First-principles data

r²SCAN+rVV10 gives hexagonal La2RuI in P63/mmc a D_calc of 6.78 g/cm3, an E_hull (compound itself excluded from the hull) of -11 meV/atom, a cohesive energy (E_coh) of 5.02 eV/atom and a density of states at the Fermi energy of 0.51 per eV per atom.